Computed values

Ag solute at the Σ9(114)[11̄0] STGB in bcc Mo, substituting for Mo 1.9 Å from the boundary plane, one solute atom per 0.84 nm² by r2SCAN (remark: this method missed its lab check) => impurity segregation energy with respect to the substitutional position in bulk Mo (negative = attractive) -0.63 eV
Zr-segregated Mo(001)/TiN(001) coincidence interface, substituting on the most compressed Mo site, one solute atom per 0.79 nm², matched at 8:9 surface cells, rotated by 45°, TiN strained by -0.7% and -0.7% by r2SCAN (remark: not checked against measurements; an idealized interface, with no sites tried inside the TiN) => impurity segregation energy with respect to the substitutional position in bulk Mo (negative = attractive) 0.26 eV